| Crystal | Space group | Case | Functional | Remark | Result |
|---|---|---|---|---|---|
| (112̄0)-oriented TlRuTeO₆ surface | P312, No. 149 | 10.5 Å thin film | HISS | - | calculated smallest direct gap 0.444 eV; maximum site-projected spin moment 0.568 μ_B |
| Ba₂In₄GeSn₃ | P4̄m2, No. 115 | neutral Ge-on-In antisite defect (Ge_In) (site 1 of 3), 30 atoms per supercell, pure elements as reference | PET-OMat-S (machine-learned potential) | - | E_f 0.33 eV |
| Ta2TiC3 | Pmmm | neutral Ti-on-Ta antisite (site 2 of 3), 48-atom cell | WC | - | density of electronic states g(E) within roughly 0.4 eV on either side of the Fermi level 0.309 states/eV per atom |
| (001)-oriented Pd₃Ta surface | Pmmn, No. 59 | 4.8 Å thin film | r2SCAN+SOC | - | specific surface energy 1.76 J m-2 |
| AlMn₂Si | - | (100)-cut slab, approximately 8 Å thick, indexed in the ordered unit cell, with In on the outermost Al sites | r2SCAN | - | electron work function 4.29 eV |
| Ni5Ge | Cmmm | (010) surface, 10.4 Å film | HISS | doubtful | electron work function 4.35 eV |
| Sc4CNSe2 | P2/m | neutral N-on-C antisite, 32-atom cell | r2SCAN | - | mean outward NN displacement Δr around the defect -0.003 Å; maximum host-atom displacement Δr_max 0.022 Å |
| (010)-oriented InPtSr surface | Pnma, No. 62 | 9.1 Å thin film | HSE06 | - | density of electronic states g(E) within roughly 0.2 eV on either side of the Fermi level 0.420 states/eV per atom |
| Cu₃NiCo₄ | R3̄m, No. 166 | neutral Cu-on-Co antisite defect (Cu_Co) (next to 6 Co, 4 Cu and 2 Ni), 32 atoms per supercell, pure elements as reference | r2SCAN | - | E_f 0.17 eV |
| (101)-oriented Fe₂PrSi₂ surface | I4/mmm, No. 139 | 3.6 Å thin film | MS0 | - | density of electronic states g(E) within roughly 0.2 eV on either side of the Fermi level 0.452 states/eV per atom; spin polarisation near the Fermi level -2.09 %; maximum site-projected spin moment 1.451 μ_B |
| Bi₂CaS₄ | R3̄m, No. 166 | - | r2SCAN | - | calculated VBM–CBM gap 1.66 eV |
| Ge₂Si₅ | I4̄m2, No. 119 | - | evGW@r2SCAN | - | calculated max. energy gap near E_F 0.941 eV; calculated ε(lowest unoccupied) − ε(highest occupied) 0.941 eV |